B<sub>3</sub>AlN<sub>2</sub>As<sub>2</sub> (#156)
functional: PBE
electronic DOS in a window of about ±0.2 eV centered on the Fermi energy: 0.035 states/eV per atom

GaAlMn<sub>6</sub>C<sub>2</sub> (#225), FM spin arrangement
functional: PBE
electronic DOS in a window of about ±0.2 eV centered on the Fermi energy: 0.715 states/eV per atom
spin polarization around the Fermi energy: -38.47 %
maximum spin magnetic moment on a single atom: 1.336 μ_B

NbRuO<sub>4</sub> (#65), under +1.5% shear between [001] and [010]
functional: PBE
mean NN distance: 2.013 Å
shortest O nearest-neighbour distance: 2.006 Å
longest O–neighbour distance in the first coordination sphere: 2.047 Å

AgNaH<sub>2</sub>O<sub>2</sub> (#6)
functional: PBEsol
electronic DOS in a window of about ±0.2 eV centered on the Fermi energy: 0.053 states/eV per atom